Simulation summary

At the r²SCAN+rVV10 level, a surface O atom (bonded to 5 Al; 2.1 Å below the adsorbate-free surface's top heavy atom) beside the adsorbed product of the step Hf(NEtMe)4 → Hf(NEtMe)3* + NEtMe* on clean α-Al₂O₃(0001) slab (surface concentration Γ = 0.73 nm⁻²) (remark: the product may have lower forms) shows a d_min(O–Al) of 1.88 angstrom and an O-Al bond length (max) of 2.23 angstrom.
According to ωB97M-V//ωB97X-D3(BJ), gaseous ZrF3(py) (name: trifluoro(pyridine)zirconium) (remark: not checked against measurements) has an AEA (anion rearranges) of 1.68 eV.
At the r²SCAN level, an In atom (bonded to 6 O; 3.47 Å from the defect) at interstitial H (charge +1; as a hydroxyl; nearest metals Ga at 2.3 Å, Zn at 2.5 Å, Zn at 2.7 Å, In at 2.8 Å and In at 3.5 Å) in amorphous InGaZnO₄ quenched at 270 K/ps (remark: not checked against measurements; a learned potential made the glass; includes a lasting rearrangement of the glass; without the cell's charged background, about 0.2 eV higher per unit of positive charge; with the core hole its sign may differ) shows a ΔE_B(In 1s, initial state) with respect to the pristine-film In average of -0.67 eV and an initial-state In 1s core-level shift (CLS) from the same atom's binding energy in the pristine structure of 0.26 eV.
At the HSE level, H_i near the SiO₂/Si₀.₇₅Ge₀.₂₅(001) interface, Si₀.₇₅Ge₀.₂₅ strained to Si (depth 0.9 Å in Si₀.₇₅Ge₀.₂₅ (interface 2), 2-fold Si coordination for q = +1, 1-fold for q = -1) (remark: one site in one model; a metastable level; this method missed its lab check) shows a Franck–Condon (vertical) charge transition level, 0 → +1, above the Si₀.₇₅Ge₀.₂₅ valence band edge of 0.50 eV, a structural relaxation energy after vertical charging, q = 0 to q = +1 of 0.26 eV and a mass-weighted atomic displacement on charge capture or emission, ΔQ (+1/0) of 1.9 amu^½ Å.
At the r²SCAN level, cubic GaAs [F4̄3m] (uniaxial tension along [100] superimposed on a constant hydrostatic pressure of 8 GPa, other stress components relaxed, stress and strain relative to the hydrostatic state) (remark: not checked against measurements; approximate; only a few wavevectors were tested) shows an ideal strength (true stress, limited by elastic instability) of 24.8 GPa and a critical engineering tensile strain ε_c for the first lattice instability of 25.0 %.
At the r²SCAN level, a Ta atom (bonded to 5 N at 2.06 to 2.51 Å and 1 O at 2.13 Å; in the electrode's outer plane) in a stack of monoclinic-phase HfO₂(001) capacitor with TaN(001) electrodes (remark: one small model of the interface; the stack has a lower, rebuilt form) shows a Bader atomic charge Q_B(Ta) in the electronic ground state of 2.19 e.
According to GGA-PBEsol, wurtzite AlN doped with 8.33% Gd on the cation sites ((0001) layer biaxially strained by +2%, one Al₄₄Gd₄N₄₈ quasirandom cell, no configurational averaging) (remark: not checked against measurements) has a clamped static relative permittivity perpendicular to the c axis of 9.46 and a c-axis static dielectric constant, strain-clamped of 11.64.
At the a collision-limit estimate on CCSD(T)//PBE0-D3(BJ) level, the gas-phase reaction Hf(NH2)(OMe)3 → Hf(OMe)3 + NH2 (remark: not checked against measurements) shows a log₁₀ of the upper-bound high-pressure-limit rate coefficient in s⁻¹ at 200 °C of -28.0, a log₁₀ of the upper-bound high-pressure-limit rate coefficient in s⁻¹ at 300 °C of -19.8 and a log₁₀ of the upper-bound high-pressure-limit rate coefficient in s⁻¹ at 400 °C of -14.0.